First-principles data

Within DFT (r2SCAN), an O atom (bonded to 3 Ga and 1 Zn; 2.67 Å from the defect) at an O vacancy with one H 3.9 Å away (charge -1; as H on metal; the missing O was bonded to 1 Ga and 3 Zn; the metals nearest to the vacant site are Ga at 1.6 Å, Zn at 1.6 Å, Ga at 2.0 Å, Ga at 3.2 Å and Ga at 3.3 Å) in amorphous In-Ga-Zn oxide (In:Ga:Zn = 1:3:2) (remark: not checked against measurements; a learned potential made the glass; it may ionize in a larger cell; metals trap two of the electrons, and in HSE06 such forms are almost never as stable as charge +1; without the cell's charged background, about 0.2 eV higher per unit of positive charge; with the core hole its sign may differ) is found to have an initial-state O 1s binding-energy shift (relative to its element's mean in the defect-free film) of 0.61 eV and an initial-state O 1s binding-energy shift (relative to the same atom without the defect) of -0.23 eV.

Within DFT (r2SCAN), an O atom (bonded to 2 In and 2 Ga; 2.80 Å from the defect) at an O vacancy (charge +2; the missing O was bonded to 2 In and 1 Ga; nearest metals Ga at 2.0 Å, In at 2.1 Å, In at 2.5 Å, In at 3.0 Å and In at 3.2 Å) in a-In-Ga-O (cation ratio In:Ga = 1:2) (remark: not checked against measurements; a learned potential made the glass; without the cell's charged background, about 0.2 eV higher per unit of positive charge; with the core hole its sign may differ) is found to have an initial-state O 1s binding-energy shift (relative to its element's mean in the defect-free film) of 0.07 eV and an initial-state O 1s binding-energy shift (relative to the same atom without the defect) of 0.24 eV.

Within DFT (r2SCAN), an O atom (bonded to 3 In and 1 Zn; 3.14 Å from the defect) at an O vacancy with one H 3.0 Å away (charge -1; as H on metal; the missing O was bonded to 1 In, 1 Ga and 1 Zn; the metals nearest to the vacant site are Zn at 1.6 Å, In at 2.0 Å, Ga at 2.5 Å, Zn at 3.1 Å and Zn at 3.5 Å) in a-InGaZnO<sub>4</sub> (cooling rate 270 K/ps) (remark: not checked against measurements; a learned potential made the glass; it may ionize in a larger cell; metals trap two of the electrons, and in HSE06 such forms are almost never as stable as charge +1; includes a lasting rearrangement of the glass; without the cell's charged background, about 0.2 eV higher per unit of positive charge; with the core hole its sign may differ) is found to have an initial-state O 1s binding-energy shift (relative to its element's mean in the defect-free film) of 0.35 eV and an initial-state O 1s binding-energy shift (relative to the same atom without the defect) of -0.03 eV.

An O atom (bonded to 2 Ga and 1 Zn; 2.88 Å from the defect) at interstitial H (charge +1; as a hydroxyl; nearest metals Zn at 2.3 Å, Ga at 2.4 Å, Zn at 2.5 Å, Ga at 2.7 Å and Ga at 3.2 Å) in a-Ga-Zn-O (cation ratio Ga:Zn = 2:1) was studied in DFT (r2SCAN) (remark: not checked against measurements; a learned potential made the glass; includes a lasting rearrangement of the glass; without the cell's charged background, about 0.2 eV higher per unit of positive charge; with the core hole its sign may differ), where its initial-state O 1s binding-energy shift (relative to its element's mean in the defect-free film) equals 0.22 eV and its initial-state O 1s binding-energy shift (relative to the same atom without the defect) equals 0.09 eV.